formula	symmetry	case	functional	result
Sc2HfAs3	I4/mmm	-	PET-OMat-S (machine-learned potential)	elastic constant C44 39.33 GPa; VRH Poisson's ratio 0.254; polycrystalline longitudinal sound velocity 5.079 km s⁻¹; isotropic aggregate VS 2.917 km s⁻¹; Debye characteristic temperature from elastic data 353.5 K
Hf4 Mg1 N5	I4/m, No. 87	-	MACE-MPA-0 (machine-learned potential)	elastic constant C44 130.3 GPa; VRH Poisson's ratio 0.261; polycrystalline longitudinal sound velocity 5.959 km s⁻¹; isotropic aggregate VS 3.388 km s⁻¹; Debye characteristic temperature from elastic data 498.9 K
Hf1 Pd3	Pm-3m, No. 221	-	r²SCAN	elastic constant C44 108.3 GPa; VRH Poisson's ratio 0.297; polycrystalline longitudinal sound velocity 4.965 km s⁻¹; isotropic aggregate VS 2.666 km s⁻¹; Debye characteristic temperature from elastic data 353.6 K
Cu1 P1 Te3	P42/mnm, No. 136	-	MACE-MPA-0 (machine-learned potential)	elastic constant C44 6.89 GPa; VRH Poisson's ratio 0.125; polycrystalline longitudinal sound velocity 1.908 km s⁻¹; isotropic aggregate VS 1.249 km s⁻¹; Debye characteristic temperature from elastic data 131.8 K
Mg1 Sc1 Ta1	I4mm, No. 107	on the lattice of MgScZr	r²SCAN	elastic constant C44 60.30 GPa
Ir2CdGa	Fm-3m	-	r²SCAN	elastic constant C44 65.55 GPa; VRH Poisson's ratio 0.367; polycrystalline longitudinal sound velocity 4.406 km s⁻¹; isotropic aggregate VS 2.018 km s⁻¹; Debye characteristic temperature from elastic data 273.2 K
Hg3 Se4 Sn1	I4/mmm, No. 139	-	PET-OMat-S (machine-learned potential)	elastic constant C44 17.58 GPa; VRH Poisson's ratio 0.342; polycrystalline longitudinal sound velocity 3.019 km s⁻¹; isotropic aggregate VS 1.479 km s⁻¹; Debye characteristic temperature from elastic data 168.8 K
Pt3 S1 Se5	P31m, No. 157	-	r2SCAN+D3(BJ)	elastic constant C44 25.46 GPa
Al6 B1 P7	R3m, No. 160	-	PET-OMat-S (machine-learned potential)	elastic constant C44 43.03 GPa; VRH Poisson's ratio 0.268; theoretical Vickers hardness (Hv, empirical model) 7.228 GPa; polycrystalline longitudinal sound velocity 8.002 km s⁻¹; isotropic aggregate VS 4.507 km s⁻¹; Debye characteristic temperature from elastic data 553.6 K
Mg1 Mo2 N4 Zn1	P-3m1, No. 164	-	PET-OMat-S (machine-learned potential)	elastic constant C44 60.44 GPa; VRH Poisson's ratio 0.292; polycrystalline longitudinal sound velocity 7.622 km s⁻¹; isotropic aggregate VS 4.134 km s⁻¹; Debye characteristic temperature from elastic data 636.8 K
Co1 Ir3	Pm-3m, No. 221	-	PBEsol	elastic constant C44 250.0 GPa; VRH Poisson's ratio 0.255; polycrystalline longitudinal sound velocity 5.662 km s⁻¹; isotropic aggregate VS 3.245 km s⁻¹; Debye characteristic temperature from elastic data 454.5 K
Al5 Ir4 Mn1	P4/mmm, No. 123	-	SevenNet-0 (machine-learned potential)	elastic constant C44 41.00 GPa; VRH Poisson's ratio 0.408; polycrystalline longitudinal sound velocity 4.047 km s⁻¹; isotropic aggregate VS 1.599 km s⁻¹; Debye characteristic temperature from elastic data 225.8 K